Within ωB97X-D3(BJ), gaseous Rh(Me-amd)(C2H4)2⁻ (doublet, anion of: (N,N'-dimethylacetamidinato)bis(ethylene)rhodium) is found to have a Hirshfeld charge on Rh of 0.34 e, a Hirshfeld charge on the N,N'-dimethylacetamidinato ligand of -0.52 e, a Hirshfeld charge on each ethylene ligand of -0.41 e, a Hirshfeld spin on Rh of 0.91, a Hirshfeld spin population on the N,N'-dimethylacetamidinato ligand of 0.10 and a Hirshfeld spin population on each ethylene ligand of 0.00.
Within HSE06-D3(BJ)//r2SCAN+rVV10, the etch step (*Si)GeF3 + F2(g) → *SiF + GeF4(g) (F2 breaking the last Ge-Si back bond; once the site has reacted with 2 F2; Ge in place of the reacting Si atom) on F-terminated Si(100)-(2×1), one F per dimer atom (1.18 nm² cell) (remark: not checked against measurements) is found to have an adsorption energy of the unreacted molecule (negative = exothermic) of -0.03 eV and an energy of reaction between the separated reactants and the separated products of -6.13 eV.
Al0.67Sc0.33N, layered hexagonal, buckling suppressed by constraint, B dopant on 8.33% of cation sites (stress-free, one quasi-random Al28Sc16B4N48 cell) was studied in HSE06 on r2SCAN+rVV10 geometries (remark: this method missed its lab check), where its computed electronic band gap (counting any defect levels) equals 2.72 eV.
Within HSE06 (relaxed in HSE06), nitrogen incorporated in place of oxygen in an amorphous oxide of In, Ga and Zn in the atomic ratio 5:1:6 (at an O site originally bonded to In at 2.14 Å, In at 2.20 Å, In at 2.21 Å, Fermi level at the conduction band minimum, against ½N2 and ½O2) (remark: a learned potential made the glass; not checked against measurements, and a related check on crystals missed; one site in one model) is found to have an E_f (q = +1) of 4.84 eV, an E_f (q = 0) of 4.90 eV and an E_f (q = -1) of 4.33 eV.
The reaction S (adatom) + Si (top layer) → S (top layer) + Si (adatom) (an adatom's exchange into the top layer) on clean Si(001)-2×1, strained by −1.5% in its plane (2.29 nm² cell) was studied in r2SCAN+rVV10 (remark: not checked against measurements; a bare dimer is flat rather than buckled in some state), where its Δ_rE equals 0.91 eV and its energy of reaction to the product, lowest-energy site found equals 0.60 eV.
Within r2SCAN + Landauer transport, F at the Σ5 (310)[001] symmetric tilt grain boundary in fcc Cu (substituting for Cu, 4.95 solute atoms per nm²) (remark: this method missed its lab check on pure metals' clean boundaries; the solute changed the boundary's structure) is found to have an increase in resistance-area product over the clean boundary of 0.584 fΩ m², a specific resistance of 0.737 fΩ m², a mean electron reflectivity of 45.7 % and a Landauer conductance divided by cross-sectional area of 0.6207 ×10¹⁵ S/m².
Within r2SCAN+rVV10, nonpolar orthorhombic Pbcn HfO2 co-doped with 6.25 cat.% Al and 3.12 cat.% Si and charge-compensated by vacancies on 1.56% of the oxygen sites (stress-free, one quasi-random Hf29Al2SiO63 cell) is found to have a mean atomic charge of Al from Bader analysis of 2.60 e, a mean atomic charge of Hf from Bader analysis of 2.73 e, a mean atomic charge of Si from Bader analysis of 3.32 e and a mean atomic charge of O from Bader analysis of -1.39 e.
the reaction MoO2Cl2* → MoOCl2* + O* on Mo(110) precovered with 10.7 H per nm² (1.12 nm² cell) was studied in harmonic transition-state theory on optB88-vdW//rev-vdW-DF2 (remark: the same calculation in rev-vdW-DF2 missed its lab check on clean surfaces' barriers; the layer rearranges into a higher form than its reference, and a lower one may exist; it may split as it lands; may be too fast, as any rise to the separated fragments isn't counted), where its log10 k_fwd (s⁻¹) at 200 °C equals 11.0, its log10 k_fwd (s⁻¹) at 300 °C equals 11.4 and its log10 k_fwd (s⁻¹) at 400 °C equals 11.7.
Nb-site Al in amorphous Ni60Nb40 (mean over sites) was studied in PBEsol on r2SCAN geometries (remark: not checked against measurements; a learned potential made the glass; only 2 sites gave a value; sites were chosen for an easy hop of the host's atom), where its solute–vacancy binding energy for an adjacent Nb vacancy (positive = attraction) equals -0.08 eV and its ΔE‡ for the hop into a neighboring Nb vacancy equals 0.45 eV.
The reaction O-H* + Mo(MeCp)(CO)2(NO) → O-Mo(CO)2(NO)* + MeCpH (Mo(MeCp)(CO)2(NO) = dicarbonyl(methylcyclopentadienyl)(nitrosyl)molybdenum) at a full inhibitor layer of bis(dimethylamino)dimethylsilane (bound by SiMe2(NMe2)2 + H* → SiC4H12N* + C2H7N; 1.8 per nm²) on a-Al2O3 (7.2 OH/nm²) (1.11 nm² cell) was studied in ωB97M-V//r2SCAN+rVV10 (remark: not checked against measurements; an unconfirmed saddle; one patch of a glass that a learned potential made; the slab has a lower form), where its transition-state energy referenced to the reactants at infinite separation equals 1.81 eV, its activation barrier from the adsorbed state equals 2.52 eV and its increase in TS energy caused by the inhibitor, relative to the uninhibited surface, each at its best site equals 1.20 eV.
Within DFT (LDA), monoclinic (P21/c) HfO2 with Sc on 6.25% of the cation sites and Ta on 6.25% of the cation sites (stress-free, one quasi-random Hf28Sc2Ta2O64 cell) (remark: not checked against measurements) is found to have a computed electronic band gap (counting any defect levels) of 3.59 eV.
Within DFT-PBEsol, Mn segregated at the Σ9 (221)[1-10] symmetric tilt grain boundary in fcc Ir (one solute atom per 0.89 nm²) (remark: the same calculation in r2SCAN missed its lab check) is found to have a segregation energy at the most stable site, relative to a substitutional site in bulk Ir (negative = favorable segregation) of -0.07 eV.
rutile TiO2 with 1 Pb for Ti and 1 O vacancy in 16 formula units (lowest arrangement found, stress-free, space group Cm, the ideal rutile cell's axes a ≤ b) was studied in DFT-PBEsol (remark: not checked against measurements; the rutile cell is partly reconstructed; the rutile cell can't hold a distortion that may lower it; undoped rutile TiO2 comes out much too soft; includes local shifts around the defects), where its site-averaged Ti polar displacement δ_a equals 0.008 Å, its average Ti polar off-centering along b equals 0.008 Å and its average polar shift of Ti in the c direction equals 0.044 Å.
Within PBEsol on r2SCAN geometries, Ca on Zn's site at the intrinsic stacking fault on (111) in zinc selenide (F-43m) (charge 0) (remark: not checked against measurements) is found to have a segregation energy at the site closest to the fault plane (negative = bound) of -0.092 eV.
CH3NCH adsorbed on Al-terminated γ-TiAl(110) was studied in rev-vdW-DF2 (remark: this method missed its lab check), where its formation energy referenced to gas-phase CH4, NH3 and H2 equals 1.67 eV.
Within HSE06 on r2SCAN+rVV10 geometries, perovskite-phase CaTiO3 with Hf occupying 6 of the Ti sites in 8 formula units (one quasi-random cell, stress-free, space group P1) (remark: not checked against measurements) is found to have a computed electronic band gap of 4.85 eV.
Within ωB97M-V//ωB97X-D3(BJ), the gas-phase dissociative ionization e⁻ + GeMe3(NMe2) → GeMe3 + NMe2⁺ + 2 e⁻ (remark: not checked against measurements; a ground state's spin is unsure; the ion is taken intact, though it has a lower isomer) is found to have a 0 K thermochemical limit for the reaction of 12.05 eV.
Within ωB97M-V/SMD//B3LYP-D4, the aqueous cleavage of the Si-O bond of SiF3-OSi(CH3)3 (a cluster model of a silylated oxide or low-k film) by H3PO4 (3 further explicit waters, etchant at 1 mol/L, associative path) (remark: this method missed its lab check) is found to have a Gibbs free energy of the reactant complex relative to the separated reactants at 25 °C of 31.3 kJ/mol, a ΔG_TS1 relative to the sum of the isolated reactants (Si–O bond making, T = 25 °C) of 34.2 kJ/mol, a free energy of intermediate 1 (adduct) at 25 °C with respect to the separated reactants of 24.1 kJ/mol, a free energy of the second transition state (formation of the Si–O bond) relative to the isolated reactants at 25 °C of 38.0 kJ/mol, a relative free energy at 25 °C of the adduct formed as the second intermediate, with the sum of the isolated reactants set to zero of 25.5 kJ/mol and a Gibbs energy of the third reaction intermediate (adduct) minus the summed Gibbs energies of the individual reactants at 25 °C of 23.0 kJ/mol.
magnesium-doped HfO2 in the polar Pca2_1 phase, Mg on 3.12% of cation sites with compensating V_O on 1.56% of O sites (clamped to the polar phase's (111) plane at +2% biaxial strain, in its own lowest orientation, one quasi-random Hf31MgO63 cell) was studied in DFT (LDA) (remark: not checked against measurements), where its shortest pseudocubic lattice parameter equals 5.020 Å, its intermediate pseudocubic lattice parameter equals 5.036 Å and its longest edge of the pseudocubic cell equals 5.220 Å.
Within PBE0-D3(BJ)//ωB97X-D3(BJ), the gas-phase dissociative ionization e⁻ + BH2(OtBu) → BH(OtBu) + H⁺ + 2 e⁻ (remark: not checked against measurements) is found to have a 0 K thermochemical limit for the reaction of 17.83 eV.
the gas-phase reaction SbCl3(OMe2) → SbCl3 + Me2O was studied in PBE0-D3(BJ) (remark: a ligand is only loosely held), where its Sb-O bond length to the leaving ligand in the reactant equals 2.711 Å, its total Wiberg-Mayer bond index to the leaving ligand equals 0.11, its Σq_Bader over the atoms of the leaving ligand, reactant state equals 0.02 e and its vertical bond dissociation energy, electronic energy only equals 44 kJ/mol.
Within harmonic transition-state theory on r2SCAN+rVV10//rev-vdW-DF2, loss of one Br atom from adsorbed SiBr2N(CH3)2 to the surface, forming SiBrN(CH3)2* and Br*, on Si-terminated Mo3Si(110) (remark: the same calculation in rev-vdW-DF2 missed its lab check on barriers; no saddle was found on the path) is found to have a log10 k_fwd (s⁻¹) at 200 °C of 12.0, a log10 k_fwd (s⁻¹) at 300 °C of 12.6, a log10 k_fwd (s⁻¹) at 400 °C of 13.1 and a log₁₀(k_−1/s⁻¹), reverse step, per site with θ = 1 for each reacting adsorbate, T = 300 °C of 11.4.
The jump of one host Rh atom into a neighboring Rh vacancy in RhSi (Pnma) (3.01 Å jump with fractional vector 0, -0.5, 0.4) was studied in RPBE + a wind-force scattering model (remark: the same calculation in r2SCAN missed its lab check; may be far off, as the crystal has few carriers; its sign is often wrong in transition metals), where its wind effective charge–resistivity product K for current along the hop direction (negative if the atom is pushed with the electrons) equals 38 micro-ohm cm.
the fragmentation of IO into oxygen and iodine atoms in the vapor phase was studied in CCSD(T)//ωB97X-D3(BJ) (remark: not checked against measurements), where its 0 K bond dissociation energy equals 2.22 eV.